Calculated properties

Calculations on SrSn₂O₅ (Pnma, orthorhombic) with r²SCAN+rVV10 yield a calculated band gap of 2.0 eV.